According to PBEsol on HSE06 geometries, a Si dangling bond (backed by three C) with B in place of the Si (charge 0; 1.2 Å into the 4H-SiC from the interface at the Si face (0001) of 4H-SiC; nearest its centre are B at 0.0 Å, C at 1.6 Å and C at 1.6 Å) in a stack of SiO<sub>2</sub> on the (0001) and (000-1) surfaces of 4H-SiC (remark: atoms' shifts narrowly missed their lab check; one small model of the interface) has an initial-state contribution to the defect-induced Si 2p binding-energy shift ΔE<sub>B</sub> of an individual atom 3.0 Å from the defect center (algebraically higher of 2 distinct shifts at that distance) of 0.02 eV, a defect-induced ΔE<sub>B</sub>(Si 2p) (initial state, averaged over 2 atoms 3.1 Å from the defect center) of 0.03 eV, a defect-induced ΔE<sub>B</sub>(C 1s) (initial state, averaged over 3 atoms 3.2 Å from the defect center) of -0.01 eV, a defect-induced Si 2p core-level binding-energy shift without final-state effects, for an individual atom 3.3 Å from the defect centre of 0.09 eV and a defect-induced O 1s core-level binding-energy shift without final-state effects, for an individual atom 3.4 Å from the defect centre of -0.09 eV.